{"compound": "HfTa3O6", "space_group": "R-3, rhombohedral", "method": "DFT-r2SCAN", "modulus of rigidity [GPa]": 73, "E-modulus [GPa]": 189}
{"compound": "WRuB", "space_group": "Pnma, orthorhombic", "system": "NSP calculation", "method": "DFT-r2SCAN", "modulus of rigidity [GPa]": 144, "E-modulus [GPa]": 376}
{"compound": "MgWRu8", "space_group": "Amm2", "method": "DFT-r2SCAN", "modulus of rigidity [GPa]": 126, "E-modulus [GPa]": 329}
{"compound": "K2ZnP2O7", "space_group": "P4_2/mnm, tetragonal", "method": "r²SCAN+rVV10", "modulus of rigidity [GPa]": 29, "E-modulus [GPa]": 75}
{"compound": "Y3Mg2Cu3Tl", "space_group": "Amm2, orthorhombic", "method": "DFT-r2SCAN", "modulus of rigidity [GPa]": 30, "E-modulus [GPa]": 79}
{"compound": "LaCdSbO", "space_group": "P4/nmm, tetragonal", "method": "r²SCAN+rVV10", "modulus of rigidity [GPa]": 34, "E-modulus [GPa]": 88}
{"compound": "PdIn2Te4", "space_group": "I4/m", "method": "DFT-r2SCAN", "modulus of rigidity [GPa]": 16, "E-modulus [GPa]": 38}
{"compound": "YAg2", "space_group": "I4/mmm, tetragonal", "method": "DFT-r2SCAN", "modulus of rigidity [GPa]": 32, "E-modulus [GPa]": 85}
{"compound": "ScB3O6", "space_group": "C2", "method": "DFT-r2SCAN", "modulus of rigidity [GPa]": 26, "E-modulus [GPa]": 69}
{"compound": "TiOs3", "space_group": "Pm-3m, cubic", "method": "DFT-PBE", "modulus of rigidity [GPa]": 128.7, "E-modulus [GPa]": 339}
{"compound": "CaCo2B2", "space_group": "Fddd", "method": "DFT-PBE", "modulus of rigidity [GPa]": 68.9, "E-modulus [GPa]": 179}
{"compound": "ZrPdP", "space_group": "Pnma, orthorhombic", "method": "DFT-r2SCAN", "modulus of rigidity [GPa]": 73, "E-modulus [GPa]": 192}
{"compound": "Lu3BC", "space_group": "Pm-3m, cubic", "method": "DFT-r2SCAN", "modulus of rigidity [GPa]": 85, "E-modulus [GPa]": 198}
{"compound": "CaGdMg2", "space_group": "Fm-3m, cubic", "method": "DFT-PBE", "modulus of rigidity [GPa]": 21, "E-modulus [GPa]": 51}
{"compound": "LuRh3B2", "space_group": "P6/mmm", "method": "DFT-r2SCAN", "modulus of rigidity [GPa]": 115.1, "E-modulus [GPa]": 296}
{"compound": "RbK2Au3Sb2", "space_group": "R-3m, rhombohedral", "method": "r²SCAN+rVV10", "modulus of rigidity [GPa]": 12.6, "E-modulus [GPa]": 32.2}